Compound	Case	Method	Result
TS of the ligand exchange HfI4(g) + SiCl4(g) → HfClI3(g) + SiCl3I(g)	on the singlet surface	ωB97X-D3(BJ)	Si-I distance (forming bond) 2.68 Å; Si-I Mayer bond order (forming bond) 0.71
the gas-phase protolysis SiH2IN(CH3)2 + HI → SiHI2N(CH3)2 + H2	-	ωB97X-D3(BJ)	Si-I distance (new bond in the first product) 2.41 Å; Si-I Mayer bond order (new bond in the first product) 1.16; Hirshfeld charge on the Si in the first product 0.29 e; H-H distance (new bond in the second product) 0.76 Å; H-H Mayer bond order (new bond in the second product) 1.00